Computed values

With DFT (r2SCAN), we obtain for the (01-12) surface of KNaSO4 [P-3m1] (ending in 2 O over O) a surface energy per unit area of 0.42 J/m^2.
Calculations on BaCaSiS₄(101̄) surface [P2₁/m] (top layer Ca, then 3 S) with r2SCAN+rVV10 yield a surface energy per unit area of 0.41 J/m^2.
With DFT (r2SCAN), we obtain for EuCu(001) surface [Pnma] (top layer Cu, then Eu) a surface energy per unit area of 0.81 J/m^2.
Calculations on rhombohedral AgBiSe₂(0001) surface (top layer half a plane of Ag, then Se) with DFT (r2SCAN) yield a surface energy per unit area of 0.39 J/m^2.
With DFT (r2SCAN), we obtain for Zr₅C₄(101̄1) surface [R3̄m] (top layer Zr, then C, Zr, C, Zr, Zr, C and C) a surface energy per unit area of 2.77 J/m^2.
Calculations on ordered Hf₀.₇₅Zr₀.₂₅N(0001) surface [P6₃/mmc] (top layer half a plane of Hf, then N) with DFT (r2SCAN) yield a surface energy per unit area of 2.78 J/m^2.
Calculations on Ti₄ZnGa₃(111) surface [Fmmm] (top layer half a plane of Zn, then Ti) with DFT (r2SCAN) yield a surface energy per unit area of 2.01 J/m^2.
With DFT (r2SCAN), we obtain for colusite Cu₁₃Ge₃MoS₁₆(110) surface (top layer half a plane of Cu₃GeS₄, then Cu₃GeS₄ and Cu₄MoS₄) a surface energy per unit area of 0.65 J/m^2.
Calculations on BaPtTeO₆(0001) surface [P312] (top layer half a plane of Ba, then 3 O) with DFT (r2SCAN) yield a surface energy per unit area of 0.89 J/m^2.
With DFT (r2SCAN), we obtain for Nb₂O₂F₃(001) surface [C2/c] (top layer F, then O) a surface energy per unit area of 1.19 J/m^2.
Calculations on B2 ScMg(110) surface [Pm3̄m] (top layer ScMg, then ScMg) with DFT (r2SCAN) yield a surface energy per unit area of 1.18 J/m^2.
Calculations on the (100) surface plane of ferrous pseudobrookite (FeTi₂O₅) (top layer FeTi₂O₅, then FeTi₂O₅) with r2SCAN+U yield a surface energy per unit area of 0.91 J/m^2.
With r2SCAN+U, we obtain for the (110) surface of Ba2CoMoO6 [Fm-3m] (ending in 2 O over Ba2CoMoO2) a surface energy per unit area of 0.97 J/m^2.
Calculations on layered perovskite Sr₂TiO₄(001) surface (top layer O, then Sr) with DFT (r2SCAN) yield a surface energy per unit area of 0.76 J/m^2.
With DFT (r2SCAN), we obtain for the (11-21) surface of SrPt3Al2 [P6/mmm] (ending in half a plane of Pt over SrPt2Al2) a surface energy per unit area of 1.38 J/m^2.
Calculations on TaVB₃(131) surface [Cmcm] (top layer B, then B and VB) with DFT (r2SCAN) yield a surface energy per unit area of 2.52 J/m^2.
Calculations on Pd₃S(001) surface [Cmcm] (top layer half a plane of Pd, then Pd₂S) with DFT (r2SCAN) yield a surface energy per unit area of 1.04 J/m^2.
With DFT (r2SCAN), we obtain for PdBe₅(110) surface [F4̄3m] (top layer half a plane of Be, then PdBe₃) a surface energy per unit area of 2.47 J/m^2.
Calculations on ordered Hf₀.₈Zr₀.₂N(110) surface [I4/m] (top layer half a plane of ZrN, then HfN) with DFT (r2SCAN) yield a surface energy per unit area of 2.33 J/m^2.
Calculations on RbPrTe₄(101) surface [P4/nbm] (top layer Te, then Te) with r2SCAN+rVV10 yield a surface energy per unit area of 0.51 J/m^2.
With DFT (r2SCAN), we obtain for the (01-12) surface of BaCa2V2O8 [R-3] (ending in O over Ca, O and V) a surface energy per unit area of 0.81 J/m^2.
Calculations on CeRuB₂(100) surface [Pnma] (top layer Ru, then 2 B) with DFT (r2SCAN) yield a surface energy per unit area of 2.31 J/m^2.
With DFT (r2SCAN), we obtain for Sn₄P₃(101̄1) surface [R3̄m] (top layer P, then Sn, Sn, P and Sn) a surface energy per unit area of 0.49 J/m^2.
With DFT (r2SCAN), we obtain for Ga₂S₃(100) surface [Imm2] (top layer Ga₂S₃, then Ga₂S₃) a surface energy per unit area of 0.44 J/m^2.
Calculations on the (01-12) surface of delafossite CuGaO2 [R-3m] (ending in O over CuGa) with DFT (r2SCAN) yield a surface energy per unit area of 0.86 J/m^2.
Calculations on Y₃GaO₆(110) surface [Cmc2₁] (top layer O, then Y) with DFT (r2SCAN) yield a surface energy per unit area of 1.12 J/m^2.
Calculations on SrFe₂As₂(101) surface [I4/mmm] (top layer As, then Fe) with DFT (r2SCAN) yield a surface energy per unit area of 0.96 J/m^2.
Calculations on Cu₂Ru₃O₈(310) surface [C2/m] (top layer O, then RuO) with DFT (r2SCAN) yield a surface energy per unit area of 0.92 J/m^2.
With DFT (r2SCAN), we obtain for Zr₄Al₃C₆(101̄0) surface [P6₃/mmc] (top layer half a plane of Zr₄C₂, then Zr₂Al₃C₅) a surface energy per unit area of 3.19 J/m^2.
With DFT (r2SCAN), we obtain for CaPd₂Si₂(001) surface [I4/mmm] (top layer half a plane of Ca, then Si) a surface energy per unit area of 1.40 J/m^2.
With DFT (r2SCAN), we obtain for the (001) surface of IrP3O9 [P-1] (ending in half a plane of Ir over O) a surface energy per unit area of 1.24 J/m^2.
With DFT (r2SCAN), we obtain for the (201) surface of TlPrMo2O8 [P4/nnc] (ending in O (out of Mo2O2) over O, half a plane of Mo2O2, O, TlPrO2, O, O, Mo2O (out of Mo2O2) and O) a surface energy per unit area of 0.44 J/m^2.